{"compound": "In3ScBi2Sb2Te12", "system": "nanosheet, in-plane strain: -1.5%, biaxial", "method": "HSEsol", "calculated Eg [eV]": 0.4}
{"compound": "K2PtCl6-type TiRb2Cl6", "method": "GGA-PBEsol", "calculated Eg [eV]": 2.1}
{"compound": "rhombohedral InP", "space_group": "R-3m, No. 166", "method": "DFT-LDA", "calculated Eg [eV]": 0.5, "observed": "InP (F-43m): band gap = 1.3 eV (p-type)"}
{"compound": "monoclinic In3P2As", "space_group": "Cm, No. 8", "system": "biaxially strained by -3% in the (001) plane", "method": "HSE06@PBE", "calculated Eg [eV]": 0.9}